First-principles data

Q: What does r²SCAN give for antifluorite Li2Te (Fm-3m)?
A: The bulk modulus is 27 GPa.

Task: estimate the r²SCAN result for tetragonal Y₂ZnO₂ (I4/mmm).
Answer: bulk modulus 77 GPa

Task: estimate the r²SCAN result for trigonal NiBe₃ (P3m1).
Answer: bulk modulus 160 GPa

Q: What does r²SCAN give for Sc2TcAu (P4/mmm)?
A: The bulk modulus is 125 GPa.

Q: What does r2SCAN+U give for tetragonal BiCu₂O₄ (I4₁/a)?
A: The bulk modulus is 156 GPa.

Task: estimate the r2SCAN+rVV10 result for orthorhombic CaMg₂Sb₂ (Fdd2).
Answer: bulk modulus 34 GPa

Task: estimate the r2SCAN+U result for monoclinic NbVO₃F (Cc).
Answer: bulk modulus 152 GPa

Task: estimate the r2SCAN+rVV10 result for tetragonal AgMgAuSiTe₄ (I4̄).
Answer: bulk modulus 49 GPa